Simulation summary

aqueous cleavage of the Si-As bond of Si(OH)3-AsH2 (a cluster model of arsenic-doped silicon) by F⁻, associative pathway, 3 additional explicit waters, etchant concentration 1 mol/L | ωB97M-V/SMD//B3LYP-D4 (remark: this method missed its lab check) | E_elec(RC) rel. to isolated reactants -59.7 kJ mol⁻¹ | ΔE‡_el (separated reactants → TS1, Si-F bond formation) -39.9 kJ mol⁻¹ | electronic energy of intermediate 1 (adduct) referenced to the infinitely separated reactants -52.8 kJ mol⁻¹ | electronic energy of the second transition state (Si–As bond breaking) with respect to the isolated reactants -50.7 kJ mol⁻¹ | electronic energy ΔE of intermediate 2 (after bond scission, with a new group bound to the centre) referenced to the free reactants -71.5 kJ mol⁻¹ | electronic energy of TS3 (H transfer) relative to the separated reactants -50.9 kJ mol⁻¹
aqueous cleavage of the Ti-N bond of Ti(OOH)(OH)2-NHTi(OH)3 (a cluster model of titanium nitride in peroxide) by HF2⁻, 3 additional explicit water molecules, 1 M etchant, pathway in which the metal first binds the incoming group | ωB97M-V/SMD//B3LYP-D4 (remark: this method missed its lab check; includes the metal's uptake of water; the metal may hold too few waters; forms with a further bridge, which can be much lower, were left out) | E_elec(RC) rel. to isolated reactants -57.0 kJ mol⁻¹ | electronic energy change from the isolated reactants to the first TS (titanium–fluorine bond formation and hydrogen transfer) -49.0 kJ mol⁻¹ | electronic energy of INT1 (scissile bond intact, new group other than water bound to the metal) relative to the isolated reactants -111.8 kJ mol⁻¹ | relative electronic energy of TS2 (Ti–F bond forming, separated reactants = 0) -90.4 kJ mol⁻¹ | ΔE_el of INT2 vs. separated reactants (scissile bond intact, new non-aqua ligand on the metal) -153.5 kJ mol⁻¹ | electronic energy of the titanium–nitrogen bond cleavage transition state (TS3) referenced to the infinitely separated reactants -117.5 kJ mol⁻¹
aqueous oxidation of the Ge-Ge bond of GeH3-GeH3 (a cluster model of germanium) by HO2⁻, one-step oxidation, [etchant] = 1 M, 3 extra explicit H2O | ωB97M-V/SMD//B3LYP-D4 (remark: this method missed its lab check) | E_elec(RC) rel. to isolated reactants -22.2 kJ mol⁻¹ | electronic energy of the post-reaction complex with respect to the separated reactants -373.6 kJ mol⁻¹
aqueous oxidation of the Si-Si bond of SiH-Si across the dimer of a nine-atom cage cut from Si(100) and capped with H (a cluster model of silicon) by HO2⁻, 3 extra explicit H2O, [etchant] = 1 M, multistep oxidation pathway | ωB97M-V/SMD//B3LYP-D4 (remark: this method missed its lab check) | E_elec(RC) rel. to isolated reactants -22.8 kJ mol⁻¹ | ΔE‡_el (separated reactants → TS1, Si-O bond formation) -29.6 kJ mol⁻¹ | electronic energy of the intermediate relative to the separated reactants (with the bond whole) -43.8 kJ/mol | electronic energy of the second transition state relative to the separated reactants (Si-O forms, Si-Si breaks and O-O breaks) -14.4 kJ/mol | electronic energy of the post-reaction complex with respect to the separated reactants -535.7 kJ mol⁻¹
the aqueous cleavage of the Si-Si bond of SiH(OH)-Si on an edge of a ten-atom cage cut from silicon and capped with H, as on a (100) face (a cluster model of silicon) by water, 3 further explicit waters, in pure water, direct path with no adduct | ωB97M-V/SMD//B3LYP-D4 (remark: this method missed its lab check) | E_elec(RC) rel. to isolated reactants -37.5 kJ mol⁻¹ | electronic energy of the first transition state relative to the separated reactants (Si-O forms, Si-Si breaks and 2 H transfers) 32.2 kJ/mol | electronic energy of the intermediate (bond cleaved, new group on the center) relative to the separated reactants 20.5 kJ mol⁻¹ | ΔE_elec of transition state TS2 (2-fold H transfer) vs. separated reactants 42.5 kJ mol⁻¹ | electronic energy of the post-reaction complex with respect to the separated reactants -107.8 kJ mol⁻¹
HF-mediated Si–N bond cleavage in the Si(NH2)(OH)2-NH2 cluster model of SiN_x in water, associative pathway, 3 additional explicit waters, etchant concentration 1 mol/L | ωB97M-V/SMD//B3LYP-D4 (remark: this method missed its lab check) | E_elec(RC) rel. to isolated reactants -70.8 kJ mol⁻¹ | ΔE‡_el (separated reactants → TS1, Si-F bond formation) -47.9 kJ mol⁻¹ | electronic energy of INT (adduct) relative to infinitely separated reactants -121.5 kJ mol⁻¹ | electronic energy of the second transition state (Si–N bond breaking) with respect to the isolated reactants -82.3 kJ mol⁻¹ | electronic energy of the post-reaction complex with respect to the separated reactants -161.6 kJ mol⁻¹
Si–Si bond scission by HF2⁻ in water for the silicon model cluster Si(OH)3–SiH3, 1 further explicit water, etchant at 1 mol/L, associative path | ωB97M-V/SMD//B3LYP-D4 (remark: this method missed its lab check; with so few waters the separated reactants lie too high, so the etchant seems too reactive) | E_elec(RC) rel. to isolated reactants -48.1 kJ mol⁻¹ | ΔE‡_el (separated reactants → TS1, Si-F bond formation) -21.7 kJ mol⁻¹ | electronic energy of INT (adduct) relative to infinitely separated reactants -43.8 kJ mol⁻¹ | electronic energy of the second transition state relative to the separated reactants (Si-Si breaks and 3 H transfers) -1.8 kJ/mol | electronic energy of the post-reaction complex with respect to the separated reactants -163.2 kJ mol⁻¹
Si–Ge bond oxidation in SiH(GeH3)2-GeH3 (SiGe cluster model) by aqueous H2O2, one-step oxidation, [etchant] = 1 M, 3 extra explicit H2O | ωB97M-V/SMD//B3LYP-D4 (remark: this method missed its lab check) | E_elec(RC) rel. to isolated reactants -23.5 kJ mol⁻¹ | electronic energy of the transition state relative to the separated reactants (Si-O forms, Ge-O forms, Si-Ge breaks, O-O breaks and 3 H transfers) 96.2 kJ/mol | electronic energy of the post-reaction complex with respect to the separated reactants -446.2 kJ mol⁻¹
breaking of the Ge-Si bond in a cluster model of SiGe, GeH3-SiH3, on reaction with F⁻ in the aqueous phase, 1 M etchant, +3 explicit H2O, direct reaction, no adduct formed | ωB97M-V/SMD//B3LYP-D4 (remark: this method missed its lab check) | E_elec(RC) rel. to isolated reactants -19.0 kJ mol⁻¹ | electronic energy of the first intermediate relative to the separated reactants (with the bond broken and a new group on the center) 105.0 kJ/mol | electronic energy ΔE of intermediate 2 (after bond scission, with a new group bound to the centre) referenced to the free reactants 99.9 kJ mol⁻¹ | electronic energy of TS3 (H transfer) relative to the separated reactants 116.6 kJ mol⁻¹ | electronic energy of the post-reaction complex with respect to the separated reactants -3.4 kJ mol⁻¹
the aqueous oxidation of the Ge-Si bond of GeH2(SiH3)-SiH3 (a cluster model of SiGe) by H2O2 with F⁻, 3 further explicit waters, etchant at 1 mol/L, its parts already together, multistep oxidation | ωB97M-V/SMD//B3LYP-D4 (remark: this method missed its lab check) | E_elec(RC) rel. to isolated reactants -21.1 kJ mol⁻¹ | ΔE‡_el (separated reactants → TS1, Si-F bond formation) -5.0 kJ mol⁻¹ | electronic energy of the first intermediate relative to the separated reactants (with the bond whole) -8.0 kJ/mol | electronic energy of the second transition state (Ge–Si bond breaking) with respect to the isolated reactants 9.5 kJ mol⁻¹ | electronic energy of the second intermediate relative to the separated reactants (with the bond broken and nothing in its place) 5.2 kJ/mol | electronic energy of the third intermediate relative to the separated reactants (with the bond broken and nothing in its place) -4.7 kJ/mol
aqueous cleavage of the Zn-O bond of Zn(OH)(H2O)2-OZn(OH)(H2O)2 (a cluster model of an oxide of In, Ga, Zn or Sn, such as IGZO or ITO) by HF with H3O⁺, 1 M pre-complexed etchant, +3 explicit H2O, new metal-ligand bond forms first | ωB97M-V/SMD//B3LYP-D4 (remark: this method missed its lab check; includes the metal's uptake of water; the metal may hold too few waters; forms with a further bridge, which can be much lower, were left out) | E_elec(RC) rel. to isolated reactants -182.0 kJ mol⁻¹ | ΔE‡_el (separated reactants → TS1, Zn-F bond formation) -175.5 kJ mol⁻¹ | electronic energy of the uncleaved intermediate with a new non-water group attached to the metal, relative to the sum of the isolated reactant energies -187.5 kJ mol⁻¹ | electronic energy of the second transition state (Zn–O bond breaking) with respect to the isolated reactants -156.2 kJ mol⁻¹ | electronic energy of the post-reaction complex with respect to the separated reactants -170.2 kJ mol⁻¹
Si–O bond cleavage in Si(OH)3-OSi(OH)3 (SiO2 cluster model) by two HF molecules in aqueous solution, 3 extra explicit H2O, [preassociated etchant] = 1 M, associative mechanism | ωB97M-V/SMD//B3LYP-D4 (remark: this method missed its lab check) | E_elec(RC) rel. to isolated reactants -56.1 kJ mol⁻¹ | ΔE‡_el (separated reactants → TS1, Si-F bond formation) -32.3 kJ mol⁻¹ | electronic energy of INT (adduct) relative to infinitely separated reactants -49.9 kJ mol⁻¹ | electronic energy of TS2 (Si–O bond cleavage and 2 H transfers) relative to separated reactants -37.8 kJ mol⁻¹ | electronic energy of the post-reaction complex with respect to the separated reactants -68.8 kJ mol⁻¹
H3O⁺-promoted hydrolysis of the Si–N bond of the Si3N4 model cluster Si(NH2)3-NHSi(OH)3 in water, associative pathway, 3 additional explicit waters, etchant concentration 1 mol/L | ωB97M-V/SMD//B3LYP-D4 (remark: this method missed its lab check) | E_elec(RC) rel. to isolated reactants -95.7 kJ mol⁻¹ | ΔE‡_el (separated reactants → TS1, Si-O bond formation) -86.3 kJ mol⁻¹ | electronic energy of intermediate 1 (adduct) referenced to the infinitely separated reactants -105.3 kJ mol⁻¹ | ΔE_elec of the H-transfer transition state TS2 vs. separated reactants -92.1 kJ mol⁻¹ | electronic energy of the addition intermediate Int2 relative to the separated-reactant asymptote -92.1 kJ mol⁻¹ | ΔE‡ of TS3 for 2 H transfers, measured from the separated reactants -76.9 kJ mol⁻¹
OH⁻ attack on SiH(SiH3)2–Cl (molecular model of silicon after a halogen etch) in water with rupture of the Si–Cl bond, 1 M etchant, +3 explicit H2O, direct reaction, no adduct formed | ωB97M-V/SMD//B3LYP-D4 (remark: this method missed its lab check) | E_elec(RC) rel. to isolated reactants -26.1 kJ mol⁻¹ | electronic energy of the post-reaction complex with respect to the separated reactants -150.7 kJ mol⁻¹
OH⁻ attack on Si(SiH3)3–F (molecular model of silicon after a halogen etch) in water with rupture of the Si–F bond, associative pathway, 3 additional explicit waters, etchant concentration 1 mol/L | ωB97M-V/SMD//B3LYP-D4 (remark: this method missed its lab check) | E_elec(RC) rel. to isolated reactants -41.2 kJ mol⁻¹ | electronic energy change from the isolated reactants to the first TS (silicon–oxygen bond formation and hydrogen transfer) -41.9 kJ mol⁻¹ | electronic energy of INT (adduct) relative to infinitely separated reactants -88.9 kJ mol⁻¹ | electronic energy of the second transition state (Si–F bond breaking) with respect to the isolated reactants -80.0 kJ mol⁻¹ | electronic energy of the post-reaction complex with respect to the separated reactants -99.9 kJ mol⁻¹
the aqueous cleavage of the V-O bond of VO(OH)2-OVO(OH)2 (a cluster model of V2O5) by water, 3 further explicit waters, in pure water, hydrolysis | ωB97M-V/SMD//B3LYP-D4 (remark: this method missed its lab check; includes the metal's uptake of water; the metal may hold too few waters; forms with a further bridge, which can be much lower, were left out) | E_elec(RC) rel. to isolated reactants -44.5 kJ mol⁻¹ | electronic energy change from isolated reactants to the transition state for vanadium–oxygen bond cleavage -5.7 kJ mol⁻¹ | electronic energy of the post-reaction complex with respect to the separated reactants -16.4 kJ mol⁻¹